Simulation summary

- Al4BP5 (space group R3m): PET-OMAD-S (machine-learned potential) single-crystal elastic constant C44 41.62 GPa, isotropic Poisson ratio (VRH) 0.281, Vickers hardness predicted by an empirical model 6.985 GPa, v_L (polycrystal) 7.897 km s⁻¹, polycrystalline transverse sound velocity 4.359 km s⁻¹, elastic Debye temperature θ_D 545.2 K
- MgYFe4 (space group F-43m): DFT (PBEsol) single-crystal elastic constant C44 74.54 GPa, maximum site-projected spin moment 1.783 Bohr magnetons, isotropic Poisson ratio (VRH) 0.242, v_L (polycrystal) 5.409 km s⁻¹, polycrystalline transverse sound velocity 3.155 km s⁻¹, elastic Debye temperature θ_D 431.2 K
- TiZnIn2 (space group P4/mmm): hybrid DFT (HSE06) (remark: doubtful: differences from other cells or methods may come from unequal k-meshes, smearings or other settings) single-crystal elastic constant C44 46.20 GPa
- MgHg2Zn3S6 (space group P3m1): MACE-MPA-0+D3(BJ) (machine-learned potential) single-crystal elastic constant C44 15.68 GPa, isotropic Poisson ratio (VRH) 0.362, v_L (polycrystal) 4.233 km s⁻¹, polycrystalline transverse sound velocity 1.967 km s⁻¹, elastic Debye temperature θ_D 235.3 K
- Pb5S4Se (space group R3m): DFT (PBEsol) single-crystal elastic constant C44 14.05 GPa
- NiCuSn (space group I4/mmm): PET-OMAD-S (machine-learned potential) single-crystal elastic constant C44 62.35 GPa, isotropic Poisson ratio (VRH) 0.338, v_L (polycrystal) 4.554 km s⁻¹, polycrystalline transverse sound velocity 2.254 km s⁻¹, elastic Debye temperature θ_D 309.7 K
- Mg2BiSbO6 (space group R-3): SevenNet-0 (machine-learned potential) single-crystal elastic constant C44 65.62 GPa, isotropic Poisson ratio (VRH) 0.284, v_L (polycrystal) 6.116 km s⁻¹, polycrystalline transverse sound velocity 3.360 km s⁻¹, elastic Debye temperature θ_D 474.2 K
- HgMnPd (space group P4/nmm): DFT (PBEsol) (remark: not the ground state) single-crystal elastic constant C44 -29.14 GPa, maximum site-projected spin moment 2.837 Bohr magnetons
- BaSr2La4O9 (space group R3): DFT (PBEsol) single-crystal elastic constant C44 20.51 GPa, highest Γ-point phonon frequency of the simulation cell 601.3 cm^-1, alloy formation enthalpy from the R3 parent compounds Ba3La4O9 and Sr3La4O9 -1.159 meV atom⁻¹, isotropic Poisson ratio (VRH) 0.362, v_L (polycrystal) 4.878 km s⁻¹, polycrystalline transverse sound velocity 2.269 km s⁻¹
- Cs4RbCuO2Te (space group P4/mmm): MACE-MPA-0 (machine-learned potential) single-crystal elastic constant C44 7.24 GPa, isotropic Poisson ratio (VRH) 0.309, v_L (polycrystal) 2.792 km s⁻¹, polycrystalline transverse sound velocity 1.468 km s⁻¹, elastic Debye temperature θ_D 145.9 K
- Nb2Pt (space group I4/mcm): SevenNet-0 (machine-learned potential) single-crystal elastic constant C44 35.18 GPa, isotropic Poisson ratio (VRH) 0.432, v_L (polycrystal) 4.596 km s⁻¹, polycrystalline transverse sound velocity 1.589 km s⁻¹, elastic Debye temperature θ_D 206.6 K
- ScPt2Ag (space group I4/mmm): PET-MAD-S 1.6 (machine-learned potential) single-crystal elastic constant C44 89.12 GPa, isotropic Poisson ratio (VRH) 0.305, v_L (polycrystal) 4.238 km s⁻¹, polycrystalline transverse sound velocity 2.245 km s⁻¹, elastic Debye temperature θ_D 293.7 K
- PtAs (space group P-3m1): PET-OMat-S (machine-learned potential) single-crystal elastic constant C44 44.89 GPa, isotropic Poisson ratio (VRH) 0.385, v_L (polycrystal) 3.721 km s⁻¹, polycrystalline transverse sound velocity 1.610 km s⁻¹, elastic Debye temperature θ_D 199.7 K
- Sr2Sn (space group Fm-3m): DFT (PBEsol) single-crystal elastic constant C44 13.67 GPa, isotropic Poisson ratio (VRH) 0.248, v_L (polycrystal) 3.517 km s⁻¹, polycrystalline transverse sound velocity 2.035 km s⁻¹, elastic Debye temperature θ_D 194.3 K
- NbRu5Al4 (space group P4/mmm): PET-MAD-S 1.6 (machine-learned potential) single-crystal elastic constant C44 102.3 GPa, isotropic Poisson ratio (VRH) 0.273, v_L (polycrystal) 6.412 km s⁻¹, polycrystalline transverse sound velocity 3.584 km s⁻¹, elastic Debye temperature θ_D 494.4 K
- ScPt6In (space group P4/mmm): PET-OMat-S (machine-learned potential) single-crystal elastic constant C44 82.28 GPa, isotropic Poisson ratio (VRH) 0.348, v_L (polycrystal) 4.024 km s⁻¹, polycrystalline transverse sound velocity 1.944 km s⁻¹, elastic Debye temperature θ_D 256.3 K
- PNSe (space group P3_2): SevenNet-l3i5 (machine-learned potential) single-crystal elastic constant C44 18.31 GPa, isotropic Poisson ratio (VRH) 0.293, v_L (polycrystal) 4.062 km s⁻¹, polycrystalline transverse sound velocity 2.199 km s⁻¹, elastic Debye temperature θ_D 273.1 K
- LaY4LiS8 (space group I-4): MACE-MPA-0 (machine-learned potential) single-crystal elastic constant C44 27.63 GPa, highest Γ-point phonon frequency of the simulation cell 300.3 cm^-1, isotropic Poisson ratio (VRH) 0.315, v_L (polycrystal) 5.238 km s⁻¹, polycrystalline transverse sound velocity 2.720 km s⁻¹, elastic Debye temperature θ_D 327.7 K
- Ti3CuZn2 (space group P4/mmm): MACE-MPA-0 (machine-learned potential) single-crystal elastic constant C44 89.48 GPa, isotropic Poisson ratio (VRH) 0.337, v_L (polycrystal) 5.310 km s⁻¹, polycrystalline transverse sound velocity 2.633 km s⁻¹, elastic Debye temperature θ_D 354.8 K
- ordered ZnS0.6Te0.4 (space group I-4m2): PET-MAD-S 1.6 (machine-learned potential) single-crystal elastic constant C44 39.80 GPa, isotropic Poisson ratio (VRH) 0.291, v_L (polycrystal) 4.561 km s⁻¹, polycrystalline transverse sound velocity 2.475 km s⁻¹, elastic Debye temperature θ_D 289.5 K
- CdGaAsTe (space group R3m): MACE-MPA-0 (machine-learned potential) single-crystal elastic constant C44 17.19 GPa, isotropic Poisson ratio (VRH) 0.311, v_L (polycrystal) 3.583 km s⁻¹, polycrystalline transverse sound velocity 1.875 km s⁻¹, elastic Debye temperature θ_D 201.1 K
- TaWV2Ge2 (space group P4mm): PET-MAD-S 1.6 (machine-learned potential) (remark: doubtful: the cell is unstable against strain in DFT) single-crystal elastic constant C44 85.47 GPa, isotropic Poisson ratio (VRH) 0.389
- Cd2HgZnSe4 (space group R3m): PET-MAD-S 1.6 (machine-learned potential) single-crystal elastic constant C44 14.92 GPa, isotropic Poisson ratio (VRH) 0.348, v_L (polycrystal) 3.449 km s⁻¹, polycrystalline transverse sound velocity 1.667 km s⁻¹, elastic Debye temperature θ_D 184.8 K
- Ag2CuAsSe4 (space group I-4): DFT (PBEsol) single-crystal elastic constant C44 18.07 GPa, isotropic Poisson ratio (VRH) 0.392, v_L (polycrystal) 3.709 km s⁻¹, polycrystalline transverse sound velocity 1.563 km s⁻¹, elastic Debye temperature θ_D 183.3 K